Computed values

At the DFT-r2SCAN level, ZrCoKS₃ in Cmcm shows an energy above the convex hull of 0.0 meV/atom, a cohesive energy of 4.81 eV/atom and a ρ of 3.67 g/cc.